DFT results

Formula & Case & Functional & Remark & Result \\
\hline
amorphous Ga-Zn-O with Ga:Zn = 1:5 & O atom (of a hydroxyl; neighbours Zn at 2.01 Å (which has 4 O), Zn at 2.06 Å (4 O), Zn at 2.10 Å (4 O); H at 0.968 Å; 0.97 Å from the defect) at interstitial H (charge +1; as a hydroxyl; nearest metals Zn at 2.6 Å, Zn at 2.6 Å, Zn at 2.7 Å, Zn at 3.1 Å and Ga at 3.4 Å) & r2SCAN with a full core hole & such values missed their lab check; a learned potential made the glass; includes a lasting rearrangement of the glass & O K-edge onset energy relative to that of the same atom in the defect-free cell 1.86 eV; shift of the intensity-weighted mean energy of the O K-edge absorption vs. the same atom with the defect absent 0.65 eV \\
amorphous Ga-Zn-O with Ga:Zn = 5:1 & O atom (of a hydroxyl; neighbours Ga at 1.86 Å (which has 4 O), Ga at 2.04 Å (5 O); H at 1.007 Å; 1.01 Å from the defect) at interstitial H (charge +1; as a hydroxyl; nearest metals Ga at 2.3 Å, Ga at 2.5 Å, Zn at 2.6 Å, Ga at 2.6 Å and Zn at 3.1 Å) & LAK with a full core hole on r2SCAN geometries & such values missed their lab check; a learned potential made the glass & O K-edge onset energy relative to that of the same atom in the defect-free cell 1.81 eV; shift of the intensity-weighted mean energy of the O K-edge absorption vs. the same atom with the defect absent 1.32 eV \\
a-InGaZnO (In:Ga:Zn = 1:3:6) & O atom (neighbours Zn at 2.04 Å (which has 5 O), Zn at 2.07 Å (4 O), In at 2.08 Å (5 O), Zn at 2.15 Å (4 O); 2.41 Å from the defect) at an O vacancy (charge +2; the missing O was bonded to 1 In and 3 Zn; nearest metals Zn at 2.2 Å, Zn at 2.2 Å, Zn at 2.3 Å, In at 2.4 Å and Zn at 3.0 Å) & r2SCAN with a full core hole & such values missed their lab check; a learned potential made the glass; includes a lasting rearrangement of the glass & O K-edge onset energy relative to that of the same atom in the defect-free cell -0.10 eV; shift of the intensity-weighted mean energy of the O K-edge absorption vs. the same atom with the defect absent 0.24 eV \\
amorphous In-Ga-Zn oxide (In:Ga:Zn = 2:1:3) & O atom (neighbours Zn at 1.86 Å (which has 3 O), In at 2.15 Å (6 O), In at 2.17 Å (6 O), In at 2.31 Å (5 O); 2.54 Å from the defect) at an O vacancy (charge 0; the missing O was bonded to 2 In, 1 Ga and 1 Zn; nearest metals Ga at 1.7 Å, In at 2.1 Å, In at 2.4 Å, Zn at 2.7 Å and Zn at 2.9 Å) & LAK with a full core hole on r2SCAN geometries & such values missed their lab check; a learned potential made the glass; it may ionize in a larger cell & O K-edge onset energy relative to that of the same atom in the defect-free cell -0.27 eV; shift of the intensity-weighted mean energy of the O K-edge absorption vs. the same atom with the defect absent -0.19 eV \\
amorphous In-Ga-Zn oxide (In:Ga:Zn = 2:1:1) & O atom (neighbours Ga at 1.82 Å (which has 4 O), In at 2.13 Å (6 O), In at 2.31 Å (5 O); 2.36 Å from the defect) at an O vacancy (charge 0; the missing O was bonded to 2 Ga and 1 Zn; nearest metals Ga at 1.4 Å, Ga at 1.5 Å, Zn at 2.1 Å, Ga at 2.8 Å and Ga at 3.7 Å) & r2SCAN with half a core hole & such values missed their lab check; a learned potential made the glass & O K-edge onset energy relative to that of the same atom in the defect-free cell -0.11 eV; shift of the intensity-weighted mean energy of the O K-edge absorption vs. the same atom with the defect absent -0.26 eV \\
amorphous In-Zn-O with In:Zn = 5:1 & O atom (of a hydroxyl; neighbours Zn at 2.17 Å (which has 5 O), In at 2.19 Å (5 O), In at 2.34 Å (6 O); H at 0.969 Å; 0.97 Å from the defect) at interstitial H (charge +1; as a hydroxyl; nearest metals Zn at 2.5 Å, In at 2.6 Å, In at 2.6 Å, In at 3.0 Å and Zn at 3.2 Å) & r2SCAN with half a core hole & such values missed their lab check; a learned potential made the glass & O K-edge onset energy relative to that of the same atom in the defect-free cell 2.23 eV; shift of the intensity-weighted mean energy of the O K-edge absorption vs. the same atom with the defect absent 1.23 eV \\
amorphous Ga-Zn-O with Ga:Zn = 1:2 & O atom (neighbours Ga at 1.84 Å (which has 4 O), Zn at 1.91 Å (3 O), Zn at 1.92 Å (4 O); 3.41 Å from the defect) at an O vacancy (charge +2; the missing O was bonded to 1 Ga and 3 Zn; nearest metals Zn at 2.3 Å, Zn at 2.8 Å, Zn at 3.3 Å, Zn at 3.3 Å and Zn at 3.6 Å) & LAK with a full core hole on r2SCAN geometries & such values missed their lab check; a learned potential made the glass; includes a lasting rearrangement of the glass & O K-edge onset energy relative to that of the same atom in the defect-free cell 0.35 eV; shift of the intensity-weighted mean energy of the O K-edge absorption vs. the same atom with the defect absent 0.14 eV \\
amorphous In-Zn oxide (In:Zn = 1:3) & O atom (neighbours Zn at 2.00 Å (which has 4 O), Zn at 2.00 Å (4 O), Zn at 2.09 Å (4 O), In at 2.16 Å (5 O); 3.21 Å from the defect) at an O vacancy (charge 0; the missing O was bonded to 2 In and 2 Zn; nearest metals In at 1.5 Å, In at 2.0 Å, Zn at 2.5 Å, Zn at 2.9 Å and Zn at 3.0 Å) & r2SCAN with half a core hole & such values missed their lab check; a learned potential made the glass; includes a lasting rearrangement of the glass & O K-edge onset energy relative to that of the same atom in the defect-free cell 0.27 eV; shift of the intensity-weighted mean energy of the O K-edge absorption vs. the same atom with the defect absent -0.08 eV \\
amorphous In-Ga-Zn oxide (In:Ga:Zn = 10:1:1) & hydroxyl's O at interstitial H (charge +1) & r2SCAN with a full core hole & such values missed their lab check; a learned potential made the glass; some sites aren't minima in HSE06; some sites include a lasting rearrangement of the glass & site-matched ΔE_0 of the O K edge onset relative to the pristine host, averaged over 6 sites bonded to 2 In 1.86 eV; O K-edge onset shift relative to the same atom without the defect, averaged over the 7 sites bonded to 2 In and 1 Zn 2.12 eV; site-matched ΔE_0 of the O K edge onset relative to the pristine host, averaged over 13 sites bonded to 3 In 1.97 eV; average shift in the center of gravity of the O K-edge absorption spectrum relative to the same atom without the defect (28 sites) 1.01 eV; ΔE_centroid (O K-edge XAS, same atom with defect minus without, min over 28 sites) 0.57 eV; O K-edge absorption centroid shift relative to the same atom without the defect, maximum over 28 sites 1.58 eV \\
a-InGaZnO (In:Ga:Zn = 1:1:4) & hydroxyl's O at interstitial H (charge +1) & r2SCAN with a full core hole & such values missed their lab check; a learned potential made the glass; most sites include a lasting rearrangement of the glass & O K-edge onset shift relative to the same atom without the defect, averaged over the 4 sites bonded to 1 Ga and 2 Zn 1.78 eV; O K-edge onset shift relative to the same atom without the defect, averaged over the 6 sites bonded to 1 In and 2 Zn 1.86 eV; site-matched ΔE_0 of the O K edge onset relative to the pristine host, averaged over 5 sites bonded to 3 Zn 1.76 eV; average shift in the center of gravity of the O K-edge absorption spectrum relative to the same atom without the defect (23 sites) 0.91 eV; ΔE_centroid (O K-edge XAS, same atom with defect minus without, min over 23 sites) 0.41 eV; O K-edge absorption centroid shift relative to the same atom without the defect, maximum over 23 sites 1.45 eV \\
amorphous In-Zn-O with In:Zn = 1:1 & O atom (neighbours Zn at 1.95 Å (which has 4 O), In at 2.07 Å (5 O), In at 2.13 Å (5 O); 3.56 Å from the defect) at an O vacancy (charge 0; the missing O was bonded to 1 In and 3 Zn; nearest metals In at 1.5 Å, Zn at 1.9 Å, Zn at 2.2 Å, Zn at 2.9 Å and Zn at 3.3 Å) & r2SCAN with a full core hole & such values missed their lab check; a learned potential made the glass & O K-edge onset energy relative to that of the same atom in the defect-free cell -0.47 eV; shift of the intensity-weighted mean energy of the O K-edge absorption vs. the same atom with the defect absent -0.06 eV \\
amorphous In-Zn-O with In:Zn = 1:2 & O atom (neighbours Zn at 1.99 Å (which has 3 O), Zn at 2.01 Å (4 O), In at 2.14 Å (5 O), In at 2.19 Å (6 O); 3.48 Å from the defect) at an O vacancy (charge +2; the missing O was bonded to 2 In and 1 Zn; nearest metals In at 2.1 Å, Zn at 2.2 Å, In at 2.3 Å, Zn at 2.6 Å and Zn at 3.2 Å) & r2SCAN with half a core hole & such values missed their lab check; a learned potential made the glass & O K-edge onset energy relative to that of the same atom in the defect-free cell -0.26 eV; shift of the intensity-weighted mean energy of the O K-edge absorption vs. the same atom with the defect absent -0.02 eV \\